First-principles data

With PET-OMAD-S (machine-learned potential), we obtain for a neutral Ag vacancy (VAg) (12-fold site) in Ag4 Cu1 In1 [P4/mmm] (24-atom cell, from the pure elements) a defect formation energy of 0.6 eV. Calculations on a (010)-oriented Br1 Cl2 Li1 Mg1 surface [P2<sub>1</sub>/m] (11.3 Å film) with HSE06 yield a computed energy band gap of 5.9 eV. With HSE06, we obtain for the (100) surface of HgP2 [Pna21] (9.8 Å film) a computed min. direct gap of 2.136 eV. With PET-OMat-S (machine-learned potential), we obtain for a neutral Te-on-I antisite (TeI) in a sheet of Co1 I1 Te1 (36-atom cell, from the pure elements) a defect formation energy of 0.7 eV. With r2SCAN, we obtain for a freestanding sheet of Be1 Cl6 Sb1 Tl1 [P3] (1 layer) (remark: doubtful) an EA of 1.7 eV. Calculations on Al4 Ga1 In1 Se6 [Cm] with rev-vdW-DF2 yield a directionally averaged hole effective mass (harmonic mean) of 0.869 m_e and an enthalpy of mixing ΔH<sub>mix</sub> from the C2/m end members GaAl<sub>2</sub>Se<sub>3</sub> and InAl<sub>2</sub>Se<sub>3</sub> of 3.366 meV atom⁻¹. Calculations on Ca1 Ge2 Pd1 Pt1 [P4/nmm] with PBEsol yield a mean atomic volume of 19 Å^3/atom. With PBEsol, we obtain for the (010) surface of Ca5S4Se [C2/m] (4.0 Å film) a surface energy γ of 0.8 J/m². Calculations on the (100) surface of WRh3 [Pmmn] (8.6 Å film) with r2SCAN yield a surface energy γ of 2.6 J/m². Calculations on a (010)-oriented C2 Hf3 N3 Ti2 surface [Imm2] (6.7 Å film) with r2SCAN yield a computed energy band gap of 0.0 eV. With PBEsol, we obtain for Nb1 Sn1 Y1 [P4/nmm] an E<sub>form</sub> of -0.5 eV atom⁻¹. With BLYP, we obtain for a (101)-oriented La4 Mg5 Y1 surface [P4/mmm] (11.4 Å film) a work function φ of 1.8 eV. With PBEsol, we obtain for a freestanding sheet of ordered W<sub>0.5</sub>Mo<sub>0.5</sub>TeS<sub>0.5</sub>Se<sub>0.5</sub> an alloy formation energy referenced to the corresponding WMoS<sub>3</sub>Se and WMoTe<sub>3</sub>Se sheets of 6.336 meV atom⁻¹. With r2SCAN+rVV10, we obtain for ordered Hf<sub>2</sub>NiAs<sub>0.25</sub>P<sub>0.75</sub> [Cm] (remark: doubtful: it includes the strain energy of another functional's geometry) an enthalpy of mixing ΔH<sub>mix</sub> from the P21/m end members Hf<sub>2</sub>NiP and Hf<sub>2</sub>NiAs of 2.350 meV atom⁻¹. With r2SCAN, we obtain for VSn2TaSe8 [P2/m] (remark: doubtful: it includes the strain energy of another functional's geometry) an E<sub>form</sub> of -0.6 eV atom⁻¹. Calculations on Ag3 K3 Sb2 [R-3m] with vdW-DF3-opt2 yield a mean atomic volume of 30 Å^3/atom. Calculations on Nb substituting for Ge in thortveitite-type Sc2Ge2O7 [C2/m] (1 in 6) with optB88-vdW yield a total magnetization of the cell of 1 μ_B and a maximum site-projected spin moment of 0.541 μ_B. Calculations on Ba3 In7 Mg2 [R-3m] with r2SCAN yield a mean atomic volume of 30 Å^3/atom. With r2SCAN+D3(BJ), we obtain for Hf2 S10 Sn2 Zr1 [Cm] a lattice parameter a of 13.38 Å, a b lattice parameter of 3.642 Å and a lattice constant c of 14.12 Å. Calculations on Co6 Cu1 Ir2 Ru6 [Cm] with r2SCAN (remark: not the ground state) yield a DOS within ~0.4 eV of E<sub>F</sub> of 1.124 states/eV per atom, a spin polarisation near the Fermi level of -14.36 % and a maximum site-projected spin moment of 1.859 μ_B. With PBEsol, we obtain for a (10-10)-oriented Al4 Co1 Ir1 Rh2 surface [R-3m] (4.8 Å film) (remark: doubtful: this method may have relaxed the cell to another structure than the given one) a work function φ of 4.6 eV. Calculations on a neutral Si vacancy (VSi) (site 2 of 3) in Ca2 Ni1 Pt3 Si4 [P-4m2] (30-atom cell) with HSE06 yield a DOS within ~0.4 eV of E<sub>F</sub> of 0.406 states/eV per atom. With r2SCAN+D3(BJ), we obtain for a N-on-O substitution (NO) in F3 Nb2 O2 [C2/c] (1 in 8) (remark: doubtful: it includes the strain energy of another functional's geometry) a ΔE<sub>sub</sub> of 2.5 eV. With MACE-MPA-0 (machine-learned potential), we obtain for a (001)-oriented Er1 Ge1 Sn1 surface [Cmcm] (4.0 Å film) a surface energy γ of 0.9 J/m².